Computed values

HfZrSi₂O₈ (P4̄m2); SevenNet-0 (machine-learned potential); atomic volume 10.4 Å³/atom